Q: What does r2SCAN+rVV10 give for Bi2MgSe4 (R-3m, #166)?
A: The energy above hull is 12 meV/atom, the cohesive energy is 3.25 eV/atom, the density is 6.74 g/cm³ and the formation energy with spin-orbit coupling is -0.646 eV/atom.